Formula & Symmetry & Theory & Remark & Formation energy [eV per atom] \\
\hline
Nb3VS8 & Imm2 & SevenNet-0 (machine-learned potential) & doubtful: it includes the strain energy of another functional's geometry & -0.95 \\
HfTiSn & No. 189 & BLYP & doubtful: it includes the strain energy of another functional's geometry & -0.14 \\
BaCu2InSeS3 & Cm & MACE-MPA-0 (machine-learned potential) & - & -0.76 \\
Sc$_{4}$TaS$_{2}$ & No. 63 & hybrid DFT (HSE06) & - & -0.95 \\
Ba$_{2}$MgSn$_{6}$ & No. 164 & PET-MAD-S 1.6 (machine-learned potential) & - & -0.47 \\
Ru$_{3}$Rh$_{2}$CoAl$_{6}$ & No. 71 & DFT (PBEsol) & - & -0.81 \\
ScMoCr$_{4}$ & No. 216 & DFT (LDA) & - & 0.03 \\
BaCu$_{2}$Sb$_{2}$ & No. 129 & DFT (PBEsol) & - & -0.50 \\